First-principles data

At the DFT-r2SCAN level, Y2Pd4InGe3 (space group P-4m2) shows a volume of 19.0 Å^3/atom.
According to r²SCAN+rVV10, ordered Ba0.5Sr0.5AuSb (space group P-3m1) has a volume of 29.1 Å^3/atom.
At the r²SCAN+U level, Cl6Li2NaPu (space group R3) shows a volume of 23.7 Å^3/atom.
According to DFT-r2SCAN, AuGa8Zn2 (space group C2/m) has a volume of 18.6 Å^3/atom.